According to PBEsol, Zn on Ta's site at the 1/2⟨111⟩ screw dislocation in Ta in Im-3m (Burgers vector 1/2⟨111⟩, line along ⟨111⟩, one defect per 8.5 Å of line) has a nearest-neighbor distance of Zn at the dislocation core of 2.73 angstrom, a q_Löwdin(Zn) at the dislocation core of 1.12 e, a distance from the dislocation core center to the most stable site of 3.0 angstrom and an excess Voronoi volume of its most stable site in the clean dislocation core of 0.6 %.
According to r2SCAN, an extra Zn atom in amorphous Si2N2O (charge +1, mean over cells' lowest sites) (remark: this method missed its lab check; a learned potential made the glass; the guest binds to a flaw of the glass in some cells) has a nearest-neighbour distance from Zn of 1.99 angstrom.
According to r2SCAN, interstitial Zn at the core of the 30° Shockley partial dislocation with Sb core atoms in GaSb (gallium antimonide) in F-43m (Burgers vector 1/6⟨112⟩, line along ⟨110⟩, glide plane (111), core structure: glide set, with its core atoms paired along the line, one defect per 17.3 Å of line) has a nearest-neighbour distance of Zn in the bulk, charge state 0 of 2.57 angstrom, a Löwdin charge of Zn in the bulk, charge state 0 of 1.18 e and a V_rel in bulk (charge state 0) of 15.6 Å³.
According to r2SCAN, an Zn atom inserted into amorphous Ga2O3 (charge state q = +2, lowest-energy site per supercell, averaged over supercells) (remark: this method missed its lab check; a learned potential made the glass) has a nearest-neighbour distance from Zn of 1.92 angstrom.